Crystal & Space group & Theory & Remark & Magnetic moment [μ_B/atom] \\
\hline
SrPbFeNbO₆ & #216 & PBEsol+U & not the ground state & 0.50 \\